DFT results

With r²SCAN+rVV10, we obtain for YGaTe2 (R-3m) a mean Bader basin volume (Y) of 16.6 Å³, a mean Bader basin volume (Ga) of 22.5 Å³ and a mean Bader basin volume (Te) of 41.7 Å³.
With r²SCAN+rVV10, we obtain for C$_{5}$H$_{6}$F$_{6}$O$_{2}$ (P1, No. 1) a mean Bader basin volume (C) of 5.3 Å³, a mean Bader basin volume (H) of 4.6 Å³, a mean Bader basin volume (O) of 16.1 Å³ and a mean Bader basin volume (F) of 14.0 Å³.
Calculations on C$_{6}$H$_{9}$NO$_{5}$S (P2$_{1}$, No. 4) with r²SCAN+rVV10 yield a mean Bader basin volume (C) of 10.5 Å³, a mean Bader basin volume (H) of 4.0 Å³, a mean Bader basin volume (O) of 16.4 Å³, a mean Bader basin volume (N) of 12.3 Å³ and a mean Bader basin volume (S) of 3.6 Å³.
Calculations on CaLaSi (Pnma, No. 62) with r²SCAN yield a mean Bader basin volume (Ca) of 15.5 Å³, a mean Bader basin volume (La) of 29.3 Å³ and a mean Bader basin volume (Si) of 41.7 Å³.
Calculations on Mg$_{3}$RhCu$_{2}$ (P$\bar{3}$m1, No. 164) with r²SCAN yield a mean Bader basin volume (Mg) of 5.6 Å³, a mean Bader basin volume (Rh) of 28.6 Å³ and a mean Bader basin volume (Cu) of 22.3 Å³.
With r²SCAN, we obtain for Ru4Ir3 (P63/m) a mean Bader basin volume (Ru) of 13.1 Å³ and a mean Bader basin volume (Ir) of 14.8 Å³.
Calculations on Ti$_{2}$Nb$_{4}$C$_{3}$As$_{3}$ (C2/c, No. 15) with r²SCAN yield a mean Bader basin volume (Ti) of 9.0 Å³, a mean Bader basin volume (Nb) of 12.5 Å³, a mean Bader basin volume (C) of 12.6 Å³ and a mean Bader basin volume (As) of 20.6 Å³.
With r²SCAN, we obtain for Mg$_{8}$Pt$_{6}$Sb (R$\bar{3}$, No. 148) a mean Bader basin volume (Mg) of 6.3 Å³, a mean Bader basin volume (Pt) of 34.5 Å³ and a mean Bader basin volume (Sb) of 21.9 Å³.
With r²SCAN, we obtain for La$_{8}$Rh$_{3}$Pt$_{2}$ (C2/m, No. 12) a mean Bader basin volume (La) of 29.3 Å³, a mean Bader basin volume (Rh) of 31.6 Å³ and a mean Bader basin volume (Pt) of 42.6 Å³.
Calculations on C4H3O2N2I (P21) with r²SCAN+rVV10 yield a mean Bader basin volume (C) of 7.2 Å³, a mean Bader basin volume (H) of 3.7 Å³, a mean Bader basin volume (O) of 16.8 Å³, a mean Bader basin volume (N) of 13.0 Å³ and a mean Bader basin volume (I) of 48.1 Å³.
Calculations on LiYPd$_{2}$P$_{2}$ (P$\bar{3}$m1, No. 164) with r²SCAN yield a mean Bader basin volume (Li) of 3.1 Å³, a mean Bader basin volume (Y) of 14.8 Å³, a mean Bader basin volume (Pd) of 19.0 Å³ and a mean Bader basin volume (P) of 19.9 Å³.
Calculations on Sc$_{4}$GeTe$_{2}$Se (P2/m, No. 10) with r²SCAN yield a mean Bader basin volume (Sc) of 12.0 Å³, a mean Bader basin volume (Ge) of 31.9 Å³, a mean Bader basin volume (Te) of 37.2 Å³ and a mean Bader basin volume (Se) of 30.4 Å³.
With r²SCAN+rVV10, we obtain for C$_{12}$H$_{16}$N$_{6}$Zn (Fddd, No. 70) a mean Bader basin volume (Zn) of 11.8 Å³, a mean Bader basin volume (C) of 9.1 Å³, a mean Bader basin volume (N) of 17.6 Å³ and a mean Bader basin volume (H) of 5.4 Å³.
Calculations on TlInThCl$_{6}$ (P$\bar{3}$1c, No. 163) with r²SCAN+rVV10 yield a mean Bader basin volume (Tl) of 33.3 Å³, a mean Bader basin volume (In) of 32.5 Å³, a mean Bader basin volume (Th) of 20.2 Å³ and a mean Bader basin volume (Cl) of 35.5 Å³.
Calculations on EuZn$_{2}$As$_{2}$ (P$\bar{3}$m1, No. 164) with r²SCAN yield a mean Bader basin volume (Eu) of 20.2 Å³, a mean Bader basin volume (Zn) of 15.4 Å³ and a mean Bader basin volume (As) of 28.6 Å³.
With r²SCAN, we obtain for Ca$_{3}$CuZn (C2/m, No. 12) a mean Bader basin volume (Ca) of 18.3 Å³, a mean Bader basin volume (Cu) of 40.3 Å³ and a mean Bader basin volume (Zn) of 44.0 Å³.